DFT results

crystal & case & theory & remark & A$_{iso}$(³¹P) [MHz] & ³¹P anisotropic hyperfine coupling constant b (A∥ = a + 2b) [MHz] \\
\hline
GaP & vacancy on the gallium sublattice adjacent to hydrogen in an interstitial position, charge -1, spin 1/2, about Cs symmetry, nucleus: P with 3 Ga at 2.32 to 2.34 Å, 3.67 Å from the atom with the most spin, mean of 2 alike & PBEsol on HSE06 geometries & the isotropic part lacks core polarization; in a test radical the isotropic part was over 25% off the all-electron value & 100 & 20.5 \\